Calculated properties

Calculations on a neutral Ni-on-Si antisite in Ca3Ni4Si4 (I-43m) (33-atom cell, from the pure elements) with r²SCAN yield an E$_{f}$ of 1.88 eV. Calculations on the 1T-Li$_{2}$NiO$_{2}$ (0001) surface (9.9 Å film) with PBEsol+DMFT yield a largest screened d-shell local moment in the paramagnetic phase of 1.890 Bohr magnetons and a largest instantaneous d-shell moment m$_{inst}$ of 1.918 Bohr magnetons. With r2SCAN+rVV10, we obtain for TiPtGa (P6$_{3}$/mmc) a mean density of states in a window of roughly ±0.2 eV centred on E$_{F}$ of 0.568 states/eV per atom. With GGA-PBEsol, we obtain for VGeO$_{4}$ (I4$_{1}$md) a G$_{VRH}$ of 116.5 GPa, a Hill-averaged Young's modulus of 300.6 GPa, an elastic stiffness coefficient c$_{11}$ of 459.1 GPa, an elastic stiffness coefficient c$_{12}$ of 25.05 GPa, an elastic stiffness coefficient c$_{13}$ of 196.3 GPa and an elastic stiffness coefficient c$_{33}$ of 425.9 GPa. With PET-OMAD-S+D3(BJ) (machine-learned potential), we obtain for a 2D slab of Pb$_{2}$CdI$_{6}$ (P$\bar{3}$1m) (1 layer) a cleavage energy E$_{cl}$ of 0.33 J m⁻². With GGA-PBEsol, we obtain for Lu substituting for Y (LuY) in Y$_{2}$ScGa$_{9}$ (P4/mmm) (1 in 4) a mean density of states in a window of roughly ±0.4 eV centred on E$_{F}$ of 0.373 states/eV per atom. Calculations on ZnPI (P21/m) with PBE0 yield a calculated band-gap energy of 0.74 eV. Calculations on Pb substituting for Ga (PbGa) (site 2 of 2) in Ag$_{12}$Ga$_{3}$Sn (P4/mmm) (1 in 6) with r²SCAN (remark: doubtful: the k-mesh, or the interpolation on it, may be too coarse) yield a cell parameter a of 4.321 angstrom, a unit-cell edge length c of 15.30 angstrom and an average nearest-neighbor distance at the 12-coordinate dopant site of 3.019 angstrom.